DFT results

DFT-HSE06 run on Ba2CuWO6 (I4/mmm) finished: total magnetic moment per atom = 0.10 μB/atom
BLYP run on Ca2MnSe3 (Cmcm), spins alternating (001) planes finished: total magnetic moment per atom = 0.00 μB/atom